single Bi adatom on a free-standing pristine 1T-ZrS₂ monolayer, in its adsorbed configuration
functional: r²SCAN+rVV10
remark: the spin state depends on the k-mesh
Hirshfeld spin population of Bi, N↑ − N↓: 0.00 μ_B
M_tot: 1 μ_B

single Bi adatom on a free-standing pristine 1T-TiS₂ monolayer, in its adsorbed configuration
functional: r²SCAN+rVV10
remark: the spin state depends on the k-mesh
Hirshfeld spin population of Bi, N↑ − N↓: 0.03 μ_B
M_tot: 2.03 μ_B